At the r2SCAN level, GdIn3O6 (space group P2/c) (remark: the magnetic order is undecided) shows a net spin moment of 0.00 μ_B/atom.

At the r2SCAN level, GaZr₂MoN₅ (space group #6) shows a net spin moment of 0.00 μ_B/atom.

At the r²SCAN+U level, Ti3SiO6 (space group Pbcm) shows a net spin moment of 0.00 μ_B/atom.

At the r²SCAN+U level, FeTi(BO₃)₂ (space group #148) shows a net spin moment of 0.60 μ_B/atom.

According to r2SCAN, W₂Fe₆C (space group #47) has a net spin moment of 1.59 μ_B/atom.

According to r²SCAN+U, AlRuVO₅ (space group #129) has a net spin moment of 0.00 μ_B/atom.

At the r2SCAN level, In₂HfGeTe₆ (space group #143) shows a net spin moment of 0.00 μ_B/atom.

According to r²SCAN+U+rVV10, AgFeO(SeO₃) (space group #14) has a net spin moment of 0.00 μ_B/atom.

At the r2SCAN level, Mn₄IrGa (space group #11) shows a net spin moment of 0.00 μ_B/atom.

According to r2SCAN, Zn₂MoO₅ (space group #2) has a net spin moment of 0.00 μ_B/atom.

According to r²SCAN+U, Ba2ZrMoO6 (space group P4/mmm) has a net spin moment of 0.00 μ_B/atom.

At the r2SCAN level, Ca₃IrO₆ (space group #14) shows a net spin moment of 0.00 μ_B/atom.